Calculations on a neutral N vacancy (site 4 of 4) in Al3N2P in Cm (36-atom cell) with r2SCAN yield a net spin moment of the cell of 1 μB and a largest spin moment on one atom of 0.062 μB.
Calculations on Cr substituting for Si in SrSiO3 in Pm-3m (1 in 8) with PBEsol yield a net spin moment of the cell of 2 μB and a largest spin moment on one atom of 1.703 μB.
Calculations on a v_Cs[0] center (6-fold site) in CuAgCs2O4 in Amm2, no. 38 (32-atom cell) with r2SCAN+rVV10 yield a net spin moment of the cell of 1 μB and a largest spin moment on one atom of 0.082 μB.
Calculations on a v_As[0] center (site 2 of 2) in In2AsSb in P1, no. 1 (32-atom cell) with PBEsol (remark: doubtful) yield a net spin moment of the cell of 0.312 μB and a largest spin moment on one atom of 0.023 μB.
With LDA, we obtain for a Cl_i[0] center in AlRbCs2Cl6 in Fm-3m, no. 225 (30-atom cell) a net spin moment of the cell of 1 μB and a largest spin moment on one atom of 0.531 μB.
With LDA, we obtain for Ga substituting for Cd in K2CdAsH in P21/m (1 in 8) (remark: doubtful) a net spin moment of the cell of 0.000 μB and a largest spin moment on one atom of 0.000 μB.
With HSE06, we obtain for a Sb_Te center in Hg2CdSeTe2 in I-4m2, no. 119 (1 in 10) (remark: doubtful) a net spin moment of the cell of 0.250 μB and a largest spin moment on one atom of 0.047 μB.
With vdW-DF, we obtain for a Ge_S center in tetragonal PtS (1 in 16) (remark: doubtful: the moment doesn't fit the electron count, so bands are partly filled on this k-mesh) a net spin moment of the cell of 0.949 μB and a largest spin moment on one atom of 0.136 μB.
With HSE12s, we obtain for a B_O center in cubic perovskite FeBaO3 (1 in 24) a net spin moment of the cell of 35 μB and a largest spin moment on one atom of 4.176 μB.
Calculations on Cl substituting for O in ScOF in P41212 (12.5% Cl) with HSE06 yield a net spin moment of the cell of 1 μB.
Calculations on a Ru_Al[0] center (next to 2 Co, 4 Rh and 2 Ru) in Al6CoRh3Ru2 in I4/mmm, no. 139 (24-atom cell) with HSEsol (remark: doubtful) yield a net spin moment of the cell of 4.344 μB.
With PBEsol, we obtain for an O_F center (site 1 of 3) in InZnF5 in C2/c, no. 15 (1 in 20) a net spin moment of the cell of 1 μB and a largest spin moment on one atom of 0.669 μB.
Calculations on a neutral Ca vacancy (site 2 of 2) in CaF2 in P-62m (27-atom cell) with SOGGA yield a net spin moment of the cell of 2 μB and a largest spin moment on one atom of 0.219 μB.
With r2SCAN+D3(BJ), we obtain for S substituting for Cl in Fr2SiCl6 in Fm-3m (1 in 24) a net spin moment of the cell of 1 μB and a largest spin moment on one atom of 0.533 μB.
With r2SCAN, we obtain for a P_O center in α-BeO (2.78% P) a net spin moment of the cell of 1 μB and a largest spin moment on one atom of 0.298 μB.
With LDA, we obtain for a C_N center (6-fold site) in MnMg3N3 in Cmcm, no. 63 (1 in 12) a net spin moment of the cell of 1 μB and a largest spin moment on one atom of 1.925 μB.